ordered In0.5Ga0.5Se0.25Te0.75 (Fmm2, #42)
functional: DFT (PBEsol)
lattice constant a: 6.568 Å
lattice constant b: 11.50 Å
lattice constant c: 11.63 Å
density: 6.283 g/cm³
mean distance to the nearest neighbour: 2.737 Å

AlGa2B2As5 (Cm, #8), ε_biax = +1% in the (010) plane
functional: DFT (PBEsol)
energy relative to the unstrained cell: 2.400 meV/atom
mean in-plane stress, positive in tension: 2.119 GPa

NaTl2TaSe4 (I-42m)
functional: GAM
formation energy: -0.6 eV per atom

C24H12Cl4N4O2S8 (P-1, #2)
functional: DFT-LDA
density of states within about 0.4 eV of the Fermi level: 0.075 states/eV per atom

HoNi3B2 (P6/mmm)
functional: MGGAC
remark: not the ground state
net magnetic moment: 0.6 μB per atom

Pt5Cu (P-6m2)
functional: SevenNet-0 (machine-learned potential)
volume: 15 Å³ per atom

AuCa2O2Cl (R-3m, #166), ε_biax = +2% in the (0001) plane
functional: DFT-LDA
energy relative to the unstrained cell: 5.835 meV/atom
mean in-plane stress, positive in tension: 2.597 GPa

beryllium telluride (P42/mnm, #136)
functional: DFT-LDA
calculated smallest direct gap: 2.211 eV
measured: BeTe (F-43m): smallest direct gap = 4.1 eV (298 K)

Co2Pt2NiAl (C2/m), spins parallel
functional: PBEsol+SOC
density of states within about 0.4 eV of the Fermi level: 1.096 states/eV per atom
largest spin moment on one atom: 1.492 μB
largest orbital moment on one atom, in size: 0.058 μB

ordered TiCoCuGa0.5Al0.5 (P-4m2, #115)
functional: SevenNet-l3i5 (machine-learned potential)
remark: doubtful: it relaxed to a cell whose proportions differ from the given one's by over 8%
shear modulus (Hill average): 30.00 GPa
Young's modulus (Hill average): 84.29 GPa
elastic constant C11: 202.1 GPa
elastic constant C12: 96.70 GPa
elastic constant C13: 144.6 GPa
elastic constant C33: 154.5 GPa

ordered Cs0.5K0.5InF3 (R3, #146), ε_biax = +0.8% in the (10-10) plane
functional: HSE06 hybrid DFT
calculated smallest direct gap: 4.381 eV

Fe5InS8 (C2/m, #12)
functional: vdW-DF2
calculated band gap: 0.0 eV